DFT results

GGA-PBEsol predicts that trigonal Al6P5N (P31m) has an electron effective mass m* of 0.38 m_e. r2SCAN+D3(BJ) gives trigonal Hf2ZrS5Se (P3m1) (+1.5% (0001) biaxial strain, out-of-plane dimension fixed) an electron effective mass m* of 0.80 m_e. GGA-PBE predicts that Ca2TiPbO6 (Amm2) has an electron effective mass m* of 0.55 m_e. r²SCAN gives HfTiO4 (Cm) (+1% biaxial strain in the (010) plane) (remark: doubtful) an electron effective mass m* of 5.97 m_e. GGA-PBEsol gives monoclinic ordered Hf0.25Ti0.75O2 (C2/m) (applied [100]–[010] shear of +1.5%) (remark: doubtful) an electron effective mass m* of 0.91 m_e. GGA-PBE predicts that cubic Sr2HfZrO6 (Fm-3m) has an electron effective mass m* of 0.51 m_e. GGA-PBE predicts that anatase-type stannic oxide (I4_1/amd) has an electron effective mass m* of 0.22 m_e. In the lab, SnO2 (P42/mnm) shows an electron mass of 0.3 m_e (density-of-states). LDA gives tetragonal TiSi5N8 (I-4) (at a pressure of 3 GPa) (remark: doubtful) an electron effective mass m* of 3.00 m_e. GGA-PBE gives hexagonal WO3 (P6/mmm) (-1% uniaxial strain along [11-20]) an electron effective mass m* of 0.26 m_e. Experiment gives unstrained WO3 (P21/c) an electron mass of 0.9 m_e (298 K, approximate value). vdW-DF gives Ba2PbZrO6 (P4/mmm) an electron effective mass m* of 0.29 m_e. GGA-PBE gives CsO (Immm) (+1% uniaxial strain along [001]) an electron effective mass m* of 0.59 m_e. PBE+D3(BJ) predicts that monoclinic GaB5N3Sb3 (C2) (at a pressure of 3 GPa) (remark: doubtful: the gap is so narrow that the bands may be inverted) has an electron effective mass m* of 0.47 m_e. GGA-PBE predicts that a 2D slab of Sb2Se2Te (in-plane uniaxial ε = +0.75%, ⊥ shortest lattice translation) has an electron effective mass m* of 0.10 m_e. GGA-PBE predicts that orthorhombic CdMg3Sn2O8 (Imm2) has an electron effective mass m* of 0.26 m_e. GGA-PBE gives trigonal YBiGaN3 (P3m1) an electron effective mass m* of 0.15 m_e. GGA-PBEsol predicts that manganese metagermanate ilmenite (uniaxial [0001] strain of +2%) has an electron effective mass m* of 0.31 m_e. GGA-PBE gives trigonal MgCdZnTe3 (P3m1) an electron effective mass m* of 0.11 m_e. r2SCAN+D3(BJ) predicts that Hf2ZrTiO8 (I-4) (+2.4% biaxial strain in the (100) plane) (remark: doubtful) has an electron effective mass m* of 2.51 m_e. GGA-PBE gives orthorhombic CsPbClI2 (Pmmm) (at a pressure of 3 GPa) (remark: doubtful) an electron effective mass m* of 0.34 m_e. PBE+D3(BJ) gives MgCdZn2Te4 (Cm) (+2.25% biaxial strain in the (001) plane) an electron effective mass m* of 0.10 m_e. r²SCAN predicts that SnSi2O6 (C222) (at 7.5 GPa) has an electron effective mass m* of 0.62 m_e. GGA-PBEsol gives tetragonal Sr2TiHfO6 (P4/mmm) (remark: doubtful) an electron effective mass m* of 0.64 m_e. GGA-PBE gives tetragonal AlVSe4 (I-4) (remark: doubtful: the gap is so narrow that the bands may be inverted) an electron effective mass m* of 0.75 m_e. GGA-PBEsol gives trigonal Ga5AlAs6 (P3m1) an electron effective mass m* of 0.04 m_e.